{"compound": "tetragonal intermetallic NbW3", "space_group": "No. 123", "method": "HSE06", "Debye temperature (elastic) [K]": 368.5}